First-principles data

Pd substituting for one Ru atom 0.8 Å beneath the stepped Ru(10-15) surface by r2SCAN+rVV10 on rescaled rev-vdW-DF2 geometries (remark: the same calculation in rev-vdW-DF2 missed its lab check on pure metals) => E_sub (Pd replacing Ru, solid Pd and Ru as references) -0.08 eV, energy change on moving the impurity to this site from an equivalent site 3.9 Å below the surface -0.60 eV
Ir_W in WSi2(112) (tetragonal, Si-terminated, site depth 5.1 Å) by rev-vdW-DF2 (remark: this method missed its lab check on pure metals) => E_sub (Ir replacing W, solid Ir and W as references) 0.10 eV
C54-TiSi2(111) slab with one Sc atom substituted at the Ti site 1.0 Å below its Si-terminated surface, axes a < b < c by rev-vdW-DF2 (remark: this method missed its lab check on pure metals; the clean surface is partly reconstructed) => E_sub (Sc replacing Ti, solid Sc and Ti as references) 0.05 eV, energy change on moving the impurity to this site from an equivalent site 4.7 Å below the surface -0.57 eV
Na at an Ir site in a-Ir45Ta55, mean over sites by RPBE on r2SCAN geometries (remark: not checked against measurements; a learned potential made the glass; only 2 sites gave a value) => substitutional formation energy referenced to bulk Na and bulk Ir 3.44 eV
Nb at an Ir site in a-Ir45Ta55, mean over sites by PBEsol on r2SCAN geometries (remark: not checked against measurements; a learned potential made the glass; only 2 sites gave a value) => substitutional formation energy referenced to bulk Nb and bulk Ir 0.94 eV
Pd substituting for one Ir atom 4.6 Å beneath the stepped Ir(211) surface by rev-vdW-DF2 (remark: this method missed its lab check on pure metals) => E_sub (Pd replacing Ir, solid Pd and Ir as references) 0.43 eV
Ag in place of one Mo atom 1.4 Å below the Mo(100) surface by rev-vdW-DF2 (remark: this method missed its lab check on pure metals; run without spin, though it may be magnetic) => E_sub (Ag replacing Mo, solid Ag and Mo as references) 1.43 eV, energy change on moving the impurity to this site from an equivalent site 4.6 Å below the surface -0.57 eV
Sb at an Ta site in a-Ni50Ta50, mean over sites by DFT-r2SCAN (remark: not checked against measurements; a learned potential made the glass; only 2 sites gave a value) => substitutional formation energy referenced to bulk Sb and bulk Ta 0.15 eV
substitutional Sc on the Ni site 4.4 Å below the Ni-terminated δ-Ni2Si(100) surface, axes b < a < c by BEEF-vdW on rescaled rev-vdW-DF2 geometries (remark: the same calculation in rev-vdW-DF2 missed its lab check on pure metals; the clean slab may be magnetic) => substitution energy of Sc for Ni relative to solid Sc and ferromagnetic bulk Ni 0.23 eV
Pd in place of one Ni atom 3.4 Å below the ferromagnetic Ni(100) surface by rev-vdW-DF2 (remark: this method missed its lab check on pure metals) => substitution energy of Pd for Ni relative to solid Pd and ferromagnetic bulk Ni 0.24 eV, energy change on moving the impurity to this site from an equivalent site 5.2 Å below the surface 0.00 eV
substitutional Pd at the Mo site 1.2 Å below the Si-terminated (10-11) surface of hexagonal MoSi2 by rev-vdW-DF2 (remark: this method missed its lab check on pure metals) => E_sub (Pd replacing Mo, solid Pd and Mo as references) 0.45 eV, energy change on moving the impurity to this site from an equivalent site 4.6 Å below the surface -0.89 eV
Rh in place of one Pd atom in the top plane of the Pd(100) surface by rev-vdW-DF2 (remark: this method missed its lab check on pure metals) => E_sub (Rh replacing Pd, solid Rh and Pd as references) 0.63 eV, energy change on moving the impurity to this site from an equivalent site 3.9 Å below the surface 0.38 eV